Simulation summary

Calculations on polar α-In2Se3-type monolayer In2Te3 covered with a monolayer of BN (√3×√3 on 1×1 cells, rotated by 30°, the polar layer strained to fit, as the polar layer's dipole switches from away from BN to toward it) with HSE06-D3(BJ) on r2SCAN+rVV10 geometries (remark: not checked against measurements) yield a change in energy of 0.34 meV/Å² and a change in the electrostatic potential step (vacuum above minus below) of 2.038 V.
With HSE06-D3(BJ) on r2SCAN+rVV10 geometries, we obtain for monolayer WSe2 on a polar monolayer of α-In2Se3-type Ga2Se3 (2×2 on √3×√3 cells, rotated by 30°, the polar layer strained to fit, as the polar layer's dipole switches from away from WSe2 to toward it) (remark: not checked against measurements) a change in energy of 1.42 meV/Å².
Calculations on polar α-In2Se3-type monolayer Ga2Se3 covered with a monolayer of ZrS2 (1×1 on 1×1 cells, the polar layer strained to fit, as the polar layer's dipole switches from away from ZrS2 to toward it) with rev-vdW-DF2 (remark: not checked against measurements; rough, as the gap is nearly or fully closed) yield a change in energy of -1.06 meV/Å², a change in the valence band offset (ZrS2's edge minus the polar layer's) of -0.411 eV, a change in the conduction band offset (ZrS2's edge minus the polar layer's) of -0.406 eV and a change in the mean electrostatic potential at ZrS2's atoms relative to the polar layer's of 0.438 V.
Calculations on monolayer GaS on a polar monolayer of α-In2Se3-type Ga2S3 (1×1 on 1×1 cells, the polar layer strained to fit, as the polar layer's dipole switches from away from GaS to toward it) with rev-vdW-DF2 (remark: not checked against measurements) yield a change in energy of 0.69 meV/Å², a change in the electrostatic potential step (vacuum above minus below) of 2.784 V and a change in the mean electrostatic potential at GaS's atoms relative to the polar layer's of 1.367 V.
Calculations on monolayer MoS2 on a polar monolayer of α-In2Se3 (√7×√7 on 2×2 cells, rotated by 19°, the polar layer strained to fit, as the polar layer's dipole switches from away from MoS2 to toward it) with HSE06-D3(BJ) on r2SCAN+rVV10 geometries (remark: not checked against measurements) yield a change in energy of 1.33 meV/Å² and a change in the electrostatic potential step (vacuum above minus below) of 2.535 V.
Calculations on monolayer HfSe2 supported by a polar CuInP2Se6 monolayer (√3×√3 on 1×1 cells, rotated by 30°, the polar layer strained to fit, as the polar layer's dipole switches from away from HfSe2 to toward it) with optB86b-vdW (remark: not checked against measurements) yield a change in energy of -0.55 meV/Å², a change in the electrostatic potential step (vacuum above minus below) of 0.581 V, a change in the conduction band offset (HfSe2's edge minus the polar layer's) of -0.296 eV and a change in the mean electrostatic potential at HfSe2's atoms relative to the polar layer's of 0.268 V.
With rev-vdW-DF2, we obtain for monolayer GaSe-type AlS on a polar monolayer of CuInP2S6 (√3×√3 on 1×1 cells, rotated by 30°, the polar layer strained to fit, as the polar layer's dipole switches from away from GaSe-type AlS to toward it) (remark: not checked against measurements) a change in energy of -1.38 meV/Å², a change in the electrostatic potential step (vacuum above minus below) of 0.902 V, a change in the conduction band offset (GaSe-type AlS's edge minus the polar layer's) of -0.576 eV and a change in the mean electrostatic potential at GaSe-type AlS's atoms relative to the polar layer's of 0.490 V.
Calculations on monolayer BN supported by a polar CuBiP2Se6 monolayer (√7×√7 on 1×1 cells, rotated by 19°, the polar layer strained to fit, as the polar layer's dipole switches from away from BN to toward it) with r2SCAN+rVV10 (remark: not checked against measurements) yield a change in energy of -0.80 meV/Å², a change in the electrostatic potential step (vacuum above minus below) of 0.583 V, a change in the valence band offset (BN's edge minus the polar layer's) of -0.269 eV and a change in the mean electrostatic potential at BN's atoms relative to the polar layer's of 0.300 V.
With r2SCAN+rVV10, we obtain for polar α-In2Se3-type monolayer In2S3 covered with a monolayer of HfSe2 (1×1 on 1×1 cells, the polar layer strained to fit, as the polar layer's dipole switches from away from HfSe2 to toward it) (remark: not checked against measurements) a change in energy of 0.58 meV/Å², a change in the valence band offset (HfSe2's edge minus the polar layer's) of -1.656 eV, a change in the conduction band offset (HfSe2's edge minus the polar layer's) of -1.521 eV and a change in the mean electrostatic potential at HfSe2's atoms relative to the polar layer's of 1.620 V.
Calculations on monolayer WS2 supported by a polar CuInP2Se6 monolayer (2×2 on 1×1 cells, the polar layer strained to fit, as the polar layer's dipole switches from away from WS2 to toward it) with optB86b-vdW (remark: not checked against measurements) yield a change in energy of -1.52 meV/Å², a change in the electrostatic potential step (vacuum above minus below) of 0.647 V, a change in the valence band offset (WS2's edge minus the polar layer's) of -0.289 eV, a change in the conduction band offset (WS2's edge minus the polar layer's) of -0.328 eV and a change in the mean electrostatic potential at WS2's atoms relative to the polar layer's of 0.313 V.
With HSE06-D3(BJ) on r2SCAN+rVV10 geometries, we obtain for monolayer WSe2 on a polar monolayer of α-In2Se3-type In2S3 (2×2 on √3×√3 cells, rotated by 30°, the polar layer strained to fit, as the polar layer's dipole switches from away from WSe2 to toward it) (remark: not checked against measurements) a change in energy of 1.16 meV/Å².
Calculations on monolayer MoS2 on a polar monolayer of CuGaP2Se6 (2×2 on 1×1 cells, the polar layer strained to fit, as the polar layer's dipole switches from away from MoS2 to toward it) with optB86b-vdW (remark: not checked against measurements) yield a change in energy of -1.68 meV/Å², a change in the electrostatic potential step (vacuum above minus below) of 0.579 V and a change in the mean electrostatic potential at MoS2's atoms relative to the polar layer's of 0.247 V.